Ba₃Au, (11-20) surface slab, about 14 Å thick, with Ag for the outermost Au / DFT-HSE06 / computed band gap 0.0 eV
Hf2WAl2Ga [C2/m] / DFT-HSE06 / atomic volume 17 Å3/atom
CaCu₆Sb₄ [P3], neutral vacant antimony site (9-fold site), 33-atom cell / MVS / average DOS within approximately ±0.4 eV of the Fermi level 0.351 states/eV per atom
Na₂HOBr [P2₁/m] / DFT-PBEsol / isotropic shear modulus μ (Hill approximation) 11.80 GPa / aggregate Young's modulus Y (VRH) 30.79 GPa / VRH Poisson's ratio 0.305 / longitudinal wave speed cL in a polycrystal 3.822 km s⁻¹ / shear sound speed (polycrystalline) 2.026 km s⁻¹
MoNi₃ [P6₃/mmc] / DFT-r2SCAN / formation energy 0.0 eV/atom
Sr₃Mg₂Au₃Sn [Amm2] / N12 (remark: doubtful) / average DOS within approximately ±0.2 eV of the Fermi level 0.571 states/eV per atom
Ru₇B₃ [P6₃mc] / DFT-PBEsol / average DOS within approximately ±0.4 eV of the Fermi level 0.857 states/eV per atom
(100)-oriented Sr₂Sb₂Te surface [I4/mmm], 6.4 Å film / SevenNet-0 (machine-learned potential) / surface energy per unit area 0.5 J/m2
PdNi2Zn3 [P4/mmm] / DFT-PBEsol (remark: without LO-TO splitting) / ω_max(Γ) 250 cm-1
NbMoCo4 [P-6m2] / DFT-r2SCAN / length of lattice vector a 4.674 angstrom / c-axis length 7.649 angstrom
TiMo₆Co [C2/m], neutral vacant molybdenum site (next to 3 Co, 10 Mo and 1 Ti), 24-atom cell / r2SCAN+rVV10 / spin polarisation of the electronic states near the Fermi level 7.52 % / total spin moment ms of the cell 5.52 μB / largest atomic spin magnetic moment 1.782 μB
IrPS₃Se [C2/m], free-standing 2D crystal, 2 layers / HSE06+D3 / ionization potential 6.4 eV